First-principles data

According to EAM (force field), Ag3Pt (Pm-3m) (+2% strain along the [001] axis, no transverse cell relaxation) (remark: without LO-TO splitting) has a maximum zone-center phonon frequency (no LO-TO splitting) of 185 cm⁻¹. According to GFN1-xTB (tight binding), AlP (P42/mnm) (+1.5% equibiaxial strain in (100), other strain components zero) has a total energy per atom referenced to zero strain of 4.326 meV atom⁻¹ and an average in-plane stress (tensile positive) of 2.054 GPa. According to DFT (r2SCAN), F6SrTh (R-3) has a volume of 25 Å³ per atom. According to hybrid DFT (HSE06), AgNi (Pm-3m) has a near-Fermi-level density of states (DOS, window half-width ≈ 0.2 eV) of 0.834 states/eV per atom, a spin polarisation of the electronic states near the Fermi level of -77.76 %, a VRH shear modulus G of 131.5 GPa, a VRH Young's modulus of 322.5 GPa, an elastic stiffness constant C11 of 260.5 GPa and an elastic stiffness constant C12 of 164.4 GPa. At the MACE-MPA-0 (machine-learned potential) level, Au5GaSb (P4/mmm) shows a formation energy per atom of 0.0 eV atom⁻¹. According to hybrid DFT (HSE06), Hf3Pt2SSe9 (P3m1) (-0.5% uniaxial strain along [1-100]) has a computed energy gap of 0.7 eV. At the rSCAN level, Hf2Y (R-3m) shows a volume of 25 Å³ per atom. At the hybrid DFT (HSE06) level, CdCl6CsSb (P312) shows a computed energy gap of 4.4 eV. According to DFT (r2SCAN), Ga2LuZn (P4/mmm) has a ρ of 8.954 g cm⁻³, an average nearest-neighbor distance of 2.913 Å, a lattice constant a of 4.151 Å, a c of 4.088 Å and a Lu-site bond length averaged over the 12 nearest neighbours of 2.920 Å. At the DFT-LDA level, Hg4SSe2Te (Pmm2) shows a VRH shear modulus G of 14.90 GPa, a VRH Young's modulus of 41.02 GPa, a Poisson's ratio (Hill) of 0.376, a vL (polycrystal) of 3.039 km s⁻¹, a shear sound speed (polycrystalline) of 1.353 km s⁻¹ and an elastic Debye temperature θD of 148.7 K. At the DFT (PBEsol) level, Bi2CsKO5 (P1) shows a CBM effective mass of 1.28 m_0. According to HISS, GaIr2SiSr2 (P4mm) has a volume of 24 Å³ per atom. At the hybrid DFT (HSE06) level, Zr3W (Pm-3n) shows a near-Fermi-level density of states (DOS, window half-width ≈ 0.2 eV) of 1.305 states/eV per atom. At the r2SCAN+D3(BJ) level, BaGeO3 (R-3) (+1% biaxial strain in the (11-20) plane, other dimensions held) shows an average high-frequency dielectric constant of 3.845 and a n_avg (long-wavelength limit, mean over directions) of 1.961. In the lab, unstrained BaGeO3 (hexagonal) shows a refractive index of 1.726 (at 589 nm, greatest principal value). According to HISS, CsI4K2Tl (P2/m) has a bulk elastic modulus of 12 GPa. According to DFT (PBEsol), Au2CaGa4Y (Amm2) has a minimum optical phonon frequency ω_min at the Γ point (imaginary modes negative) of 70.90 cm⁻¹, an electron-phonon coupling strength λ of 0.237 and an electronic mean free path ℓ at 300 K of 12.24 nm. At the PET-OMat-S (machine-learned potential) level, Al5BiP3Sb (R3m) shows a VRH shear modulus G of 31.39 GPa, a VRH Young's modulus of 80.10 GPa, an elastic stiffness constant C11 of 99.75 GPa, an elastic stiffness constant C12 of 34.81 GPa, an elastic stiffness constant C13 of 36.83 GPa and an elastic stiffness constant C33 of 122.9 GPa. At the r2SCAN+D3(BJ) level, n = 3 Ruddlesden–Popper O10Sr4Ti3 (-1% (001) biaxial strain) shows a volume of 12 Å³ per atom. At the r2SCAN+rVV10 level, Cl2CrO2Sr2 (I4/mmm) (remark: not the ground state) shows a magnetic moment per atom of 0.6 Bohr magnetons per atom. According to PET-OMat-S (machine-learned potential), MoTa3W2 (P2/m) has a volume of 17 Å³ per atom. At the DFT (r2SCAN) level, baddeleyite-type NbNO (P21/c) (remark: without LO-TO splitting) shows a maximum zone-center phonon frequency (no LO-TO splitting) of 809 cm⁻¹. According to HISS, AgAlF6In2 (Fm-3m) has a computed energy gap of 4.2 eV. At the DFT (PBEsol) level, O6SbScZn2 (R3) (+2.4% uniaxial deformation along [0001]) shows a total energy per atom referenced to zero strain of 3.741 meV atom⁻¹ and a uniaxial stress (+ tensile, − compressive) of 4.551 GPa. According to DFT (PBEsol), Ba2HfS2Se2 (I4/mmm) (+1.2% (001) biaxial strain) has a total energy per atom referenced to zero strain of 3.453 meV atom⁻¹ and an average in-plane stress (tensile positive) of 1.660 GPa. At the DFT (PBEsol) level, BrCaI2K (Cmcm) shows a formation energy per atom of -1.9 eV atom⁻¹. At the hybrid DFT (HSE06) level, CN2NbTa2 (Pm) (remark: without LO-TO splitting) shows a maximum zone-center phonon frequency (no LO-TO splitting) of 751 cm⁻¹. At the PET-OMat-S (machine-learned potential) level, AuGaSe2 (P42/m) (-1% (110) biaxial strain) shows a minimum optical phonon frequency ω_min at the Γ point (imaginary modes negative) of 40.21 cm⁻¹. At the r2SCAN-L level, CrSe2 (Cmcm) shows a magnetic moment per atom of 0.0 Bohr magnetons per atom. According to DFT (PBEsol), Ga2LaSr (Amm2) has a formation energy per atom of -0.5 eV atom⁻¹. At the DFT (r2SCAN) level, Sc3Tl2InSe6 (C2/m) shows a formation energy per atom of -1.4 eV atom⁻¹. According to DFT (r2SCAN), Hf2NbC3 (P-3m1) (-0.8% uniaxial strain along [0001]) (remark: without LO-TO splitting) has a maximum zone-center phonon frequency (no LO-TO splitting) of 656 cm⁻¹. At the DFT (PBEsol) level, AsB2Cs6P3 (P1) shows a formation energy per atom of -0.4 eV atom⁻¹.